| formula | space group | case | theory | remark | result |
|---|---|---|---|---|---|
| non-crystalline In-Ga oxide of metal composition In:Ga = 1:1 | - | Ga atom (neighbours O at 1.78, 1.79 and 1.90 Å; nearest metal In at 2.93 Å; 1.79 Å from the defect) at an O vacancy (charge +1; the missing O was bonded to 1 In and 2 Ga; nearest metals In at 1.5 Å, Ga at 1.8 Å, Ga at 3.5 Å, Ga at 3.5 Å and In at 3.5 Å) | LAK on r2SCAN geometries | not checked against measurements; a learned potential made the glass; the isotropic part lacks core polarization; this form is never the stable one in HSE06 | A_iso(⁶⁹Ga) 510 MHz; principal hyperfine parameter Aii(⁶⁹Ga), smallest by absolute value 459 MHz; principal ⁶⁹Ga hyperfine coupling constant of intermediate magnitude 461 MHz; principal ⁶⁹Ga hyperfine coupling constant of largest magnitude 610 MHz |
| (Li, In) co-doped layered hexagonal ZnO with 4.17% Li and 4.17% In on the cation sites, layers held flat | - | σ = 0, single SQS configuration, Zn44Li2In2O48 | DFT-LDA | not checked against measurements | a-axis lattice parameter 3.383 Å; c-axis length 4.426 Å |
| gaseous SeOF2 | - | name: difluorooxoselenium | r2SCAN-D4//ωB97X-D3(BJ) | this method's mean absolute error is over its lab check's limit | adiabatic electron affinity 2.04 eV |
| Si•(Si₂Ge) dangling bond near the HfO2/SiO2/Si0.75Ge0.25(001) interface with the Si0.75Ge0.25 held to the Si in-plane lattice | - | 0.4 Å into the Si0.75Ge0.25 from interface 1, the upper (001) face of Si0.75Ge0.25 against SiO2, total charge +1, reaction: Si-H + H in a bond of the channel → bare Si + H2 | r2SCAN meta-GGA | one path at one site in one model; the same calculation in HSE06 missed its lab check | transition state energy (ETS) with respect to the isolated neutral DB, gaseous H2 and a hole at the Si0.75Ge0.25 valence band edge 0.87 eV; energy of the final configuration relative to an isolated uncharged dangling bond, H2 in vacuum and a hole at the valence-band maximum of Si0.75Ge0.25 0.24 eV |
| dissociation of adsorbed CH2 into adsorbed CH and H on Ru(10-15) | - | - | RPBE//rev-vdW-DF2 | - | intrinsic activation energy of the surface step, from the adsorbed reactant 0.30 eV |
| alpha-Al2O3 | No. 167 | substitutional Zr on the Al site, charge 0, spin 1/2, about C1 symmetry, nucleus: Al with 6 O at 1.84 to 1.97 Å, 3.57 Å from the atom with the most spin | HSE06 hybrid DFT | the sign means little, as η is near 1 | aluminum-27 nuclear quadrupole coupling eQV_zz/h 2.55 MHz; asymmetry parameter η 0.94 |
| orthorhombic Ba3Ge5 | No. 63 | r2SCAN-optimized geometry with lattice parameters b < a < c | HSE06 + Boltzmann transport with a constant mean free path | not checked against measurements | [ρ(B) − ρ(0)]/ρ(0) (orbital, B ⊥ J, mean of three axes, Bλ = 100 T nm) 2.3 %; [ρ(B) − ρ(0)]/ρ(0) (orbital, B ⊥ J, mean of three axes, Bλ = 1000 T nm) 61 %; longitudinal orbital MR ratio [ρ(B) − ρ(0)]/ρ(0) at Bℓ = 100 T nm, three-axis mean 1.2 %; longitudinal orbital MR ratio [ρ(B) − ρ(0)]/ρ(0) at Bℓ = 1000 T nm, three-axis mean 23 % |
| zinc-blende SiC (3C, F-43m) containing 4.5×10²⁰ As atoms/cm³ in place of 0.926% of the C atoms | - | neutral dopants in a periodic supercell, undoped r2SCAN lattice parameters, without SOC | r2SCAN meta-GGA | the same calculation in HSE06 missed its lab check | optical mass m_opt of the unperturbed host bands filled to the same electron concentration 0.327 m_e; unscreened plasma energy Ep for an equal density of conduction electrons in the frozen band structure of the undoped crystal 1.38 eV |
| rhombohedral LuHCl | No. 166 | r2SCAN-relaxed structure | r2SCAN + Boltzmann transport with a constant mean free path | this method missed its lab check; without dispersion, so weakly bound layers or chains may lie too far apart; a component's sign depends on the scattering that is assumed; so anisotropic that a polycrystal's value can lie far from the mean; numerically unsure, as it hardly conducts in one direction | low-field ordinary Hall constant at 295 K for a field applied along the a direction (positive if hole-like) -79.1 ×10⁻¹⁰ m³/C; ordinary Hall coefficient R0 in the low-field limit (T = 295 K, H ∥ c, negative for electrons) -26.6 ×10⁻¹⁰ m³/C; direction-averaged ordinary low-field Hall coefficient RH at 295 K (negative for electrons) -61.6 ×10⁻¹⁰ m³/C |
| dried non-crystalline SiO2 with strained, surface-exposed Si and free OH at an areal density of 1.4 nm⁻² | - | surface Si atom (bonded to 3 O, and to N of the adsorbate; 1.0 Å below the adsorbate-free surface's top heavy atom) beside reacted trisilylamine (split into H6NSi2 (on Si) and SiH3 (on O)), coverage 0.69 × 10¹⁴ cm⁻² | PBEsol ΔSCF on r2SCAN+rVV10 geometries | its lab check passed, but had no case like this; one small patch, and a learned potential made the glass; the surface is metastable, as it has a lower form; other products may be lower | EB(Si 2p3/2) (adsorbate-free surface E_vac = 0, calibrated to one experimental line) 108.51 eV; silicon 2p3/2 core-electron binding energy shift (ΔCEBE) from the same level in the substrate -0.06 eV |
| pristine Mo(110) | - | H2 adsorbed on a full inhibitor layer of methoxytrimethylsilane (bound by SiMe3(OMe) → SiC4H11O* + ½ H2; 2.6 per nm²), cell footprint 1.54 nm² | r2SCAN+rVV10 | the adsorbed molecule has a nearly broken bond | shortest adsorbate–surface H–Mo distance (H of the adsorbate, Mo of the surface) 1.85 Å; max. intramolecular H-H elongation (adsorbed vs. gas phase) 24 %; net charge of the adsorbed molecule by Bader charge analysis -0.26 e |
| gas-phase dissociative electron attachment e⁻ + GeF4(OMe2) → GeF4⁻ + Me2O | - | - | B2GP-PLYP-D3(BJ)//ωB97X-D3(BJ) | not checked against measurements | thermodynamic threshold (T = 0 K) -0.91 eV |
| elementary step CCHCO* + * → CHC* + CO* on Rh(111) | - | - | rev-vdW-DF2 | - | r‡(C–C), breaking bond 2.02 Å; abs(ν_imag) at the TS, rigid slab 533 cm⁻¹; net Bader charge of the adsorbate at the transition state -0.49 e; zero-point energy correction to the forward activation energy -0.08 eV |
| amorphous InGaZnO4 | - | H atom (of a hydroxyl; nearest O at 0.976 and 1.93 Å; its O has Zn at 2.00 Å (which has 4 O), In at 2.17 Å (3 O)) at interstitial H (charge -1; as a hydroxyl; nearest metals In at 2.6 Å, Zn at 2.6 Å, Ga at 2.7 Å, Ga at 2.8 Å and In at 3.0 Å) | r2SCAN meta-GGA | such values missed their lab check, which had only other elements; a learned potential made the glass; metals trap two of the electrons, and in HSE06 such forms are almost never as stable as charge +1; includes a lasting rearrangement of the glass | ²H C_Q 0.260 MHz; electric field gradient asymmetry parameter 0.08 |
| gaseous WSCl2 | - | name: dichlorosulfidotungsten | PBE0-D3(BJ)//ωB97X-D3(BJ) | not checked against measurements; a ground state's spin is unsure | vertical ionization potential 8.56 eV; adiabatic ionisation potential (AIP) 8.29 eV; electron affinity at the fixed neutral geometry 1.86 eV; adiabatic electron affinity 1.91 eV; vertical detachment energy (VDE) of the anion 1.99 eV |
| Ni-terminated δ-Ni2Si(100) with O substituted for one Ni atom 4.4 Å below the surface | - | b < a < c setting, O relaxes off-site | rev-vdW-DF2 | - | signed vertical distance of O above the clean slab's top atoms -4.41 Å; displacement Δr of O from its nominal lattice site 1.45 Å; d_min(O–Si) 1.74 Å; d_min(O–Ni) 2.06 Å; Bader charge on O -1.52 e; maximal displacement magnitude among host atoms 0.31 Å |